Calculated properties

## ζ-niobium pentoxide, hydrogen substitutional on oxygen, 8f site, 2-fold Nb coordination, ⟨d⟩ = 1.94 Å
r²SCAN results
distance from the H atom to its nearest neighbour, Nb (charge 0): 1.90 Å
displacement of the H atom from the lattice site (charge 0): 0.10 Å